Calculated properties

| formula | symmetry | method | adsorption energy of whole H2 in r2SCAN [eV] |
|---|---|---|---|
| Cu4Ge4La3 (107) | Immm | r2SCAN | -0.12 |
| Cu4Si4Tb3 (121) | Immm | r2SCAN | -0.20 |